a proton bound to O at the 180° domain wall on (11-20) in R3c LiTaO3, the Y wall, charge +1, defect at (0.25, 0.625, 0.875) of the non-polar parent's rhombohedral cell, one defect per 81 Å² of wall / LDA on r2SCAN+rVV10 geometries (remark: not checked against measurements; uncorrected for its images' field, which can attract the wall) / barrier for the wall to step through the defect (easier direction) 0.057 eV / barrier for the wall to step through the defect (harder direction) 0.073 eV / highest overall climb for the wall to pass the defect (easier direction) 0.715 eV / highest overall climb for the wall to pass the defect (harder direction) 0.737 eV
bare W(110) surface, reaction [C4H10O3P]H* + MoOCl4 → [C4H10O3P]MoOCl3* + HCl at a full inhibitor layer of butylphosphonic acid (bound by BuPO3H2 → PC4H10O3* + ½ H2; 5.4 per nm²), surface cell area 1.48 nm², p = 10 Pa / transition-state theory on r2SCAN+rVV10 (remark: not checked against measurements; each molecule is taken to wait as the bound ion; from a constrained structure, not a true saddle; its electronic state is in doubt; the adsorbed precursor is ionized, so this holds only at about one per cell; with estimated vibrations) / log10 of the prefactor of the reaction from the adsorbed state in s⁻¹ (400 °C) 11.8 / log10 of the rate constant of the reaction from the adsorbed state in s⁻¹ (400 °C) -12.8
[Ag(NH3)4]⁺(aq), tetrahedral shape, 2S + 1 = 1 / ωB97M-V/SMD//B3LYP-D4 with no outer waters / HOMO energy -9.162 eV / LUMO energy (may be a diffuse state) 0.694 eV / continuum solvation energy -194.0 kJ/mol / dipole moment (about the center of mass) 0.06 D
electron-capture-induced dissociation of vapor-phase Ga(AsH3) into AsH3 and Ga⁻ / B2GP-PLYP-D3(BJ)//ωB97X-D3(BJ) (remark: not checked against measurements; an atom's spin-orbit lowering may be too small) / thermochemical threshold energy at 0 K 0.04 eV
gas-phase reaction of Ru(CO)3 with H2 giving the oxidative-addition product RuH2(CO)3 / ωB97M-V//ωB97X-D3(BJ) (remark: this method missed its lab check on transition metals' reaction enthalpies) / reaction enthalpy at 298 K -135.7 kJ/mol / Gibbs energy of reaction at 100 °C and 1 bar -90.3 kJ/mol / Gibbs energy of reaction at 200 °C and 1 bar -77.8 kJ/mol / Gibbs energy of reaction at 300 °C and 1 bar -65.1 kJ/mol / Gibbs energy of reaction at 400 °C and 1 bar -52.4 kJ/mol
Si-O bond breaking by F⁻(aq) in a cluster model of hydrogen silsesquioxane (SiH2(OSiH3)-OSiH3), 3 additional explicit water molecules, 1 M etchant, associative mechanism / ωB97M-V/C-PCM//B3LYP-D4 (remark: this method missed its lab check; rough, as its top isn't a saddle) / Gibbs energy barrier at 25 °C (largest rise from the reactants or any minimum reached first) 118.5 kJ/mol / log10 of the Eyring rate per bond in s⁻¹ (25 °C, 1 mol/L of etchant) -8.0
beta-silicon nitride (space group #176), zinc atom occupying a silicon lattice site, q = 0, S = 1, approx. Cs point group / PBEsol on HSE06 geometries / net spin on all the N atoms 1.94 electrons / net spin on all the Si atoms 0.02 electrons / net spin on all the Zn atoms 0.04 electrons
substrate-free HfO2 film 6 cation layers thick, cut parallel to the (100) plane of the antipolar Pbca crystal, planes indexed using lattice constants 10.0, 5.2, 5.0 Å, after adsorption of 1 NH3 on each face of the 26 Å² cell / HSE06 on r2SCAN+rVV10 geometries (remark: not checked against measurements) / surface energy (mean of both faces, relative to the crystal and free NH3 at 0 K) 1.08 J/m² / energy relative to the bulk monoclinic (P21/c) phase and free NH3 at 0 K 352.2 meV per cation / energy of the crystal that it was cut from relative to the bulk monoclinic (P21/c) phase 57.8 meV per cation / energy change from the bare film (per NH3 taken up, negative if favorable) -1.436 eV
fluorine-on-oxygen substitutional defect in amorphous indium-gallium-zinc oxide (In:Ga:Zn molar ratio of 1:1:2), site average, E_F at the conduction-band edge, referenced to ½F2 and ½O2 / HSE (remark: a learned potential made the glass; not checked against measurements) / formation energy (charge +1) -0.65 eV
copper dialuminide (CuAl2) (space group #140), free-standing (110) slab, 2.83 nm thick,, 27 atomic planes, both surfaces ending in Al 0.77 Å above the adjacent Cu plane as cut / RPBE on rescaled r2SCAN geometries (remark: this method missed its lab check on elements' work functions) / work function 4.21 eV
α-quartz silica, boron atom occupying a silicon lattice site, charge 0, spin 1/2, about C1 symmetry, nucleus: B with 3 O at 1.37 Å, part of the defect, 2.39 Å from the atom with the most spin / DD-PBE0 on HSE06 geometries / isotropic ¹¹B hyperfine coupling a 0.00 MHz / axial ¹¹B hyperfine coupling b (A∥ = a + 2b) 1.46 MHz / quadrupole coupling eQVzz/h of ¹¹B 3.52 MHz / net spin on the atom (in its Voronoi cell) -0.002 electrons
AlN (wurtzite), La content 4.17% of cation sites, zero stress, one Al46La2N48 special quasirandom structure (SQS), single-domain / DFT-LDA (remark: the same calculation in r2SCAN+rVV10 missed its lab check) / piezoelectric constant d33 6.8 pm/V / piezoelectric constant d31 -2.8 pm/V / piezoelectric constant d15 -4.6 pm/V / piezoelectric constant d33,f of a clamped film (along c) 4.95 pm/V
cobalt (Co) (space group #225), free-standing (111) slab, 0.8 nm thick,, 4 monolayers, 300 K, transport along [10-1] / RPBE on rescaled PBEsol geometries (remark: not checked against measurements; a lower magnetic state may have been missed) / ballistic conductance per width (Fermi level shifted by -0.2 eV) 13.5 G₀/nm / ballistic conductance per width (Fermi level shifted by -0.1 eV) 12.5 G₀/nm / ballistic conductance per width (Fermi level shifted by +0.1 eV) 13.1 G₀/nm / ballistic conductance per width (Fermi level shifted by +0.2 eV) 14.3 G₀/nm
bare α-MoO3(010), ligand transfer O* + SiF4 → O-SiF3* + F*, which hands F to a top Mo atom (originally bonded to 6 O), 1.29 nm² cell / transition-state theory on rev-vdW-DF2//r2SCAN+rVV10 (remark: not checked against measurements; a lower path may exist; the slab may be too thin) / log10 of the rate of crossing the barrier in s⁻¹ (from the gas at 1 Torr, per free site, 150 °C) -12.9 / log10 of the rate of crossing the barrier in s⁻¹ (from the gas at 1 Torr, per free site, 250 °C) -10.2 / log10 of the rate of crossing the barrier in s⁻¹ (from the gas at 1 Torr, per free site, 350 °C) -8.4 / log10 of the rate constant of crossing the barrier in s⁻¹ (from the adsorbed state, 150 °C) -4.0 / log10 of the rate constant of crossing the barrier in s⁻¹ (from the adsorbed state, 250 °C) -1.1
amorphous InGa3Zn2O8 with an amorphous Al2O3 overlayer, In atom (bonded to 6 O at 2.09 to 2.38 Å; 6.5 Å into the amorphous InGa3Zn2O8 from the interface) in a stack / r2SCAN ΔSCF on HSE06 geometries (remark: atoms' shifts narrowly missed their lab check; one small model of the interface) / core-level In 3d binding-energy shift (relative to the mean line inside the amorphous InGa3Zn2O8) 0.35 eV
OH-covered wurtzite CoO(0001) (5.7 bridging OH/nm²) as a model for the native oxide on Co, bis(ethylcyclopentadienyl)ruthenium adsorbed on a full inhibitor layer of butanethiol (bound by BuSH + OH* → C4H9S* + H2O; 5.7 per nm²), simulation cell cross-section 1.40 nm² / transition-state theory on optB88-vdW//r2SCAN+rVV10 (remark: not checked against measurements; this method nearly closes the oxide's gap; with estimated vibrations) / log10 of the rate constant of molecular desorption in s⁻¹ (150 °C) 11.3 / log10 of the rate constant of molecular desorption in s⁻¹ (250 °C) 12.6
non-crystalline In–Ga–Zn oxide with [In]:[Ga]:[Zn] = 3:1:2, O atom (bonded to 2 In and 1 Zn; to 2 In and 2 Zn without the defect; 2.70 Å from the defect) at an O vacancy holding two H (charge +2; as one H on metal and a hydroxyl; the missing O was bonded to 1 In, 1 Ga and 2 Zn; nearest metals Zn at 1.7 Å, Ga at 2.0 Å, Zn at 2.1 Å, In at 3.0 Å and Ga at 3.4 Å) / r²SCAN (remark: such values missed their lab check; a learned potential made the glass; includes a lasting rearrangement of the glass) / quadrupole coupling C_Q of ¹⁷O 4.01 MHz / field-gradient asymmetry η 0.66
amorphous InGaZnO4 (cooled at 3 K/ps), Zn atom (bonded to 4 O; to 5 O without the defect; 2.30 Å from the defect) at an O vacancy holding one H (charge +1; as H on metal; the missing O was bonded to 1 In, 1 Ga and 2 Zn; nearest metals Zn at 1.8 Å, In at 2.2 Å, Zn at 2.3 Å, Zn at 3.0 Å and Ga at 3.1 Å) / r²SCAN (remark: such values missed their lab check; a learned potential made the glass) / quadrupole coupling C_Q of ⁶⁷Zn 19.9 MHz / field-gradient asymmetry η 0.85
wurtzite AlN (space group P63mc), Pt on Al's site, in its lowest form at each charge / DD-r2SCAN (remark: not checked against measurements) / relaxation volume (charge 0) 7.7 Å³ / slope of the formation energy with tensile biaxial strain in the (001) plane (charge 0) -129 meV/% / slope of the formation energy with tensile strain under uniaxial stress along [100] (charge 0) -46 meV/%
α-Al2O3 (space group R-3c), Mg on Al's site next to a vacancy of O, charge 0, spin 1/2, about C1 symmetry, nucleus: O with 4 Al at 1.87 to 1.99 Å, 1.94 Å from the atom with the most spin / HSE / isotropic ¹⁷O hyperfine coupling a -18.6 MHz / axial ¹⁷O hyperfine coupling b (A∥ = a + 2b) -4.46 MHz / quadrupole coupling eQVzz/h of ¹⁷O 1.87 MHz / field-gradient asymmetry η 0.53 / net spin on the atom (in its Voronoi cell) 0.035 electrons / net s spin on the atom (in its PAW sphere) 0.002 electrons
TiSi (space group Pnma), jump of one host Si atom into a neighboring Si vacancy, 3.42 Å jump with fractional vector 0.5, 0, -0.21 / r2SCAN + a wind-force scattering model (remark: this method missed its lab check; may be far off, as the crystal has few carriers; its sign is often wrong in transition metals) / electron-wind coefficient K, the wind's effective charge times the resistivity (negative if pushed along the electron flow) (current along the jump) 93 μΩ cm / electron-wind coefficient K, the wind's effective charge times the resistivity (negative if pushed along the electron flow) (current along a) 60 μΩ cm
non-crystalline In–Ga–Zn oxide with [In]:[Ga]:[Zn] = 2:3:1, O atom (bonded to 1 In and 2 Ga at 1.88 to 2.13 Å), defect-free quenched configuration #1 / r²SCAN (remark: such values missed their lab check; a learned potential made the glass) / quadrupole coupling C_Q of ¹⁷O 5.73 MHz / field-gradient asymmetry η 0.45
tetragonal (P42/nmc) HfO2 with Si on 6.25% of the cation sites, clamped to the polar phase's (111) plane at +2% biaxial strain, in its own lowest orientation, one quasi-random Hf30Si2O64 cell / r²SCAN (remark: not checked against measurements; the tetragonal cell is distorted, and is tetragonal only on average) / mean optical permittivity 4.58
rutile GeO2 (space group P42/mnm), interstitial Zn / r²SCAN (remark: a lower state may be missing) / unpaired electrons (charge +2) 0.0 / unpaired electrons (charge +1) 1